First-principles data

At the PET-OMat-S (machine-learned potential) level, a neutral Zn-on-Ti antisite in HfTi2Zn3 in P4/mmm (24-atom cell, from the pure elements) shows an E_form of 0.36 eV. At the r2SCAN meta-GGA level, a film with its surfaces parallel to the (110) planes of Ru2AuAl3 (thickness t ≈ 11 Å (ordered-cell indices), Mg substitution at the outermost Al sites) shows a WF of 4.21 eV. According to GGA-PBEsol, substitutional Sb on the P site (Sb_{P}) in tetragonal CaNi4AsP2 in P4/mmm (site fraction 1/8) has a substitution energy of 1.26 eV. According to r2SCAN meta-GGA, the (11-20) surface of V2SiN2S2 in P-6m2 (7.5 Å film) has an E_vac − E_VBM of 5.57 eV. At the DFT-LDA level, Pt4SSe2Te5 in P3m1 shows a D(E) averaged from about 0.4 eV below to about 0.4 eV above EF of 0.371 states/eV per atom. At the GGA-PBEsol level, a neutral Ge vacancy (V_{Ge}) in orthorhombic HfGeO4 in Cmmm (24-site supercell) shows a net magnetic moment of the simulation cell (spin only) of 4 μ_B and a highest spin magnetic moment among all atomic sites of 0.825 μ_B. At the HSE06 hybrid DFT level, the (110) monoclinic Fe5Ga surface in C2/m (10.4 Å thick) (remark: doubtful: it includes the strain energy of another functional's geometry) shows a surface energy of 2.02 J/m^2. At the r2SCAN meta-GGA level, tetragonal Sc4RuAg3 in P4/mmm shows a D(E) averaged from about 0.4 eV below to about 0.4 eV above EF of 0.714 states/eV per atom. At the GGA-PBEsol level, a neutral Cl vacancy (V_{Cl}) in trigonal TlCdSbCl6 in P312 (27-site supercell) shows a net magnetic moment of the simulation cell (spin only) of 0.999 μ_B and a highest spin magnetic moment among all atomic sites of 0.338 μ_B. According to HSE06 hybrid DFT, the (11-20) rhombohedral Hf2WTiC4 surface in R3m (6.3 Å thick) (remark: doubtful: it includes the strain energy of another functional's geometry) has a surface energy of 3.40 J/m^2. According to MACE-MPA-0 (machine-learned potential), the (10-10) surface of Sc3CoAl3Sn2 in P-62m (6.0 Å film) has a surface energy of 0.99 J/m^2. According to MS0, substitutional S on the Se site (S_{Se}) (site 2 of 2) in hexagonal NbSe2 in P63/mmc (site fraction 1/32) (remark: doubtful: the cells may differ in a second way, such as a distortion that only some of them made, so their differences needn't come from the stated change) has a D(E) averaged from about 0.4 eV below to about 0.4 eV above EF of 0.565 states/eV per atom. At the TM level, tetragonal In12GaSn3 in P4/mmm (remark: doubtful) shows a D(E) averaged from about 0.4 eV below to about 0.4 eV above EF of 0.516 states/eV per atom. According to HSE06 hybrid DFT, the (100) orthorhombic FrRb4H5 surface in Immm (4.2 Å thick) has a surface energy of 0.20 J/m^2. According to r2SCAN meta-GGA, neutral antisite Bi on the Na sublattice (Bi_{Na}) in rhombohedral NaBiTi2O6 in R3 (40-site supercell) (remark: doubtful: the moment doesn't fit the electron count, so bands are partly filled on this k-mesh) has a net magnetic moment of the simulation cell (spin only) of 1.333 μ_B and a highest spin magnetic moment among all atomic sites of 0.243 μ_B. According to HSE12s, a neutral Ru vacancy (V_{Ru}) (next to 3 In and 6 La) in trigonal LaRuIn in P31m (27-site supercell) has a D(E) averaged from about 0.4 eV below to about 0.4 eV above EF of 0.637 states/eV per atom. At the AK13 level, monoclinic Li4S3OH4 in Pm (remark: doubtful) shows an electron effective mass m* of 0.79 m₀. At the r2SCAN meta-GGA level, tetragonal Rb2TcCl2Br4 in I4/mmm shows an E_f of -1.35 eV atom⁻¹. At the HSE06 hybrid DFT level, substitutional N on the O site (N_{O}) (site 1 of 6) in monoclinic La3LuO6 in Pm (site fraction 1/18) shows a lattice parameter along the a axis of 3.938 Å, a cell parameter along the b axis of 6.098 Å, a c of 6.553 Å, an average distance from the dopant site to its 2 nearest neighbors of 2.268 Å and a lattice volume change on a per-atom basis of 0.819 %. According to HSE06 hybrid DFT, substitutional Te on the S site (Te_{S}) in hexagonal YTlSSe in P63mc (site fraction 1/8) has a calculated largest energy gap near the Fermi level of 1.923 eV and a calculated HOMO-LUMO gap of 1.923 eV. At the r2SCAN+rVV10 level, substitutional Ru on the Sn site (Ru_{Sn}) in tetragonal Cu2ZnSnS4 in I-42m (site fraction 1/4) shows a substitution energy of 1.25 eV. According to MS-B86bl, a neutral Ag vacancy (V_{Ag}) (14-fold site) in tetragonal Pd4Ag3Te in I4/mmm (32-atom simulation cell, with respect to the elemental phases) (remark: doubtful: it includes the strain energy of another functional's geometry) has an E_form of 1.20 eV. According to GGA-PBEsol, tetragonal FePd4 in I4/m has a mean atomic volume of 14.1 Å³ per atom. At the HSE06 hybrid DFT level, triclinic Ir8Te5S7 in P1 shows a calculated Eg of 0.50 eV.